Calculated properties

1. AlGaInP3 (space group P3m1): MS2 calculated smallest valence-to-conduction band gap at the same k-point 1.593 eV
2. cesium hexachloropalladate (Cs2PdCl6) (space group Fm-3m): HSE06@PBE calculated smallest valence-to-conduction band gap at the same k-point 2.713 eV
3. wurtzite ZnO (space group P63mc), +5.4% shear strain between [0001] and [11-20]: HSE06@PBE calculated smallest valence-to-conduction band gap at the same k-point 2.399 eV [lab value: unstrained ZnO (hexagonal, P63mc): band gap = 3.3 eV]
4. BaLi2O7Ta2 (space group I4/mmm), +1.5% uniaxial deformation along [110]: PBE0@PBE calculated smallest valence-to-conduction band gap at the same k-point 5.002 eV